Computed values

* glassy Al₃NO₃, interstitial Cl atom, mean over sites: HSE06 (remark: this method failed its lab check in oxides; a learned potential made the glass) transition level above valence band (+1/0) 1.58 eV, transition level below conduction band (+1/0) 2.99 eV, transition level above valence band (0/-1) 1.25 eV, transition level below conduction band (0/-1) 3.32 eV
* glassy Nb₂O₅, S on the O site, mean over sites: r²SCAN (remark: the same calculation in HSE06 failed its lab check; a learned potential made the glass) transition level above valence band (+2/+1) 2.48 eV, transition level above valence band (+1/0) 1.25 eV, transition level above valence band (0/-1) 3.15 eV, transition level above valence band (+2/0) 1.86 eV
* glassy ZrO₂, C on the O site, mean over sites: r²SCAN (remark: the same calculation in HSE06 failed its lab check; a learned potential made the glass) transition level above valence band (+2/+1) 2.20 eV, transition level above valence band (+1/0) 2.38 eV, transition level above valence band (0/-1) 2.51 eV, transition level above valence band (-1/-2) 2.25 eV, transition level above valence band (+2/0) 2.29 eV, transition level above valence band (+1/-1) 2.44 eV
* glassy Ta₂O₅, B on the Ta site, mean over sites: HSE06 (remark: this method failed its lab check; a learned potential made the glass; the carrier often lies away from the defect) transition level above valence band (-1/-2) 1.21 eV, transition level below conduction band (-1/-2) 3.67 eV